Calculated properties

According to PBE+D3(BJ), a sheet of niobium(IV) selenide (space group P63/mmc, No. 194) (3 layers thick) has a cleaving energy of 0.66 J m-2.

According to MACE-MPA-0+D3(BJ) (machine-learned potential), a sheet of In2TeSe (space group R3m, No. 160) (3 layers thick) has a cleaving energy of 0.31 J m-2.

At the PBE+D3(BJ) level, a sheet of BiSbSTe2 (space group R3m) (1 layer) shows a cleaving energy of 0.47 J m-2.

At the PBE+D3(BJ) level, a sheet of SnCuO2 (space group P4mm, No. 99) (4 layers thick) shows a cleaving energy of 0.40 J m-2.

At the DFT-LDA level, a sheet of alpha-divanadium pentoxide (space group Pmmn, No. 59) (2 layers thick) shows a cleaving energy of 0.53 J m-2.

According to PBE+D3(BJ), a sheet of BiSbSe2Te (space group R3m) (2 layers) has a cleaving energy of 0.44 J m-2.

At the PET-MAD-S 1.6+D3(BJ) (machine-learned potential) level, a sheet of Bi3SbTe6 (space group Pm, No. 6) (number of layers: 1) shows a cleaving energy of 0.33 J m-2.

At the MACE-MPA-0+D3(BJ) (machine-learned potential) level, a sheet of 2H-stannic sulfide (2 layers thick) shows a cleaving energy of 0.33 J m-2.

According to PBE+D3(BJ), a sheet of InAl2GaSe6 (space group Cm) (1 layer) has a cleaving energy of 0.43 J m-2.

According to PET-OMAD-S+D3(BJ) (machine-learned potential), a sheet of MoSeTe (space group R3m, No. 160) (4 layers thick) has a cleaving energy of 1.04 J m-2.

According to PBE+D3(BJ), a sheet of γ-InSe (space group R3m) (3 layers) has a cleaving energy of 0.31 J m-2.

According to PET-MAD-S 1.6+D3(BJ) (machine-learned potential), a sheet of Ti2N2ClBr (space group Pmm2) (3 layers) has a cleaving energy of 0.30 J m-2.